{"compound": "N on O's site with added H near the interface of amorphous HfO2 on amorphous In2O3", "system": "0.6 Å into the amorphous In2O3 from interface 1", "method": "TASK", "remark": "one site in one model; a metastable level in HSE06; the glass itself may hold the carrier; the passivant doesn't stay bonded at the defect; includes a wider rearrangement of the stack; the same calculation in HSE06 missed its lab check", "+3/+2 trap level above the valence band edge of amorphous In2O3 [eV]": 1.65}